DFT results

| Crystal | Space group | Method | Bulk modulus [GPa] |
|---|---|---|---|
| MnPdTe2 | R3m | r2SCAN+rVV10 | 34 |